We ran r²SCAN ΔSCF on r²SCAN+rVV10 geometries on an N atom (in C9H17HfN2; bonded to 2 C and Hf, and to Ti of the surface; one of 2 alike) of the adsorbed product of the step HfCp(NMe2)3 → Hf(C5H5)(NMe2)2* + NMe2* on bare, unpassivated (100) TiN (coverage 0.86 × 10¹⁴ cm⁻²) (remark: not checked against measurements; the program warned about the relaxation's electronic state; the product may have lower forms; the hole is probably overscreened in this small cell) and found that its core-level N 1s binding-energy shift (relative to N bonded to 2 C and Hf in gaseous HfCp(NMe2)3, a mean over 3 such atoms, after adding the adsorbate-free surface's work function) is -0.93 eV and its final-state (screening) part of the N 1s shift (relative to N bonded to 2 C and Hf in gaseous HfCp(NMe2)3, a mean over 3 such atoms, after adding the adsorbate-free surface's work function) is -1.97 eV.

We ran HSE06 ΔSCF on an N atom (bonded to 1 H at 1.01 Å and 3 Ga at 1.94 to 2.02 Å; bonded to the added H; 1.5 Å into the GaN from the interface at the Ga face (0001) of GaN) at interstitial H (charge +1; 1.3 Å into the GaN from the interface at the Ga face (0001) of GaN) in a stack of Al2O3 on GaN(0001) (remark: atoms' shifts narrowly missed their lab check; one small model of the interface; the glass has partly ordered) and found that its N 1s binding energy shift with respect to the same atom without the defect is 1.15 eV.

When an N atom (bonded to 3 Si at 1.73 to 1.88 Å; 3.5 Å from the defect's centre; 3.7 Å into the amorphous Si3N4 from the interface at the metal face (0001) of Al0.25Ga0.75N) at an N vacancy (charge -1; 5.3 Å into the amorphous Si3N4 from the interface at the N face (000-1) of Al0.25Ga0.75N) in a stack of Si₃N₄ on polar Al₀.₂₅Ga₀.₇₅N surfaces is calculated with PBEsol ΔSCF on HSE06 geometries (remark: atoms' shifts narrowly missed their lab check; one small model of the interface; includes this model's interface dipole), the ΔEB(N 1s) with respect to the mean EB inside the Al₀.₂₅Ga₀.₇₅N without the defect is -0.43 eV, the initial-state term of the N 1s XPS chemical shift, measured from the mean peak position within the Al₀.₂₅Ga₀.₇₅N layer of the defect-free model is -0.83 eV and the screening contribution to the N 1s core-level shift, referenced to the average inside the Al₀.₂₅Ga₀.₇₅N without the defect is 0.40 eV.

We ran HSE06 ΔSCF on an N atom (bonded to 4 Ga at 1.93 to 1.97 Å; 3.2 Å from the defect's centre; 5.9 Å into the GaN from the interface at the N face (000-1) of GaN) at an N vacancy (charge -1; 6.0 Å into the GaN from the interface at the N face (000-1) of GaN) in a stack of Si₃N₄ on polar GaN surfaces (remark: atoms' shifts narrowly missed their lab check; one small model of the interface) and found that its ΔEB(N 1s) with respect to the mean EB inside the GaN without the defect is -0.57 eV.